tetragonal LiYSe<sub>2</sub> (P4/mmm, tetragonal) | r2SCAN | heat of formation: -1.9 eV atom⁻¹
T-La<sub>2</sub>CuO<sub>4</sub> (I4/mmm, tetragonal), u: 10.3, double counting: following, kelvin: 600 | PBEsol+DMFT at 600 K with U = 10.3 eV, paramagnetic | largest long-lived local moment along one axis in paramagnetic DMFT: 0.8 μ_B | largest single-axis instantaneous local moment from dynamical mean-field theory: 0.92 μ_B